Calculated properties

DFT (r2SCAN) run on Al₃Ca₂Si₄ (Cmc2₁) finished: formation energy = -0.17 eV per atom
DFT (r2SCAN) run on Zn₉PdRh₂ (P4/mmm) finished: reflectance (450 nm) = 38 %, reflectance (550 nm) = 51 %, reflectance (633 nm) = 69 %, reflectance (650 nm) = 72 %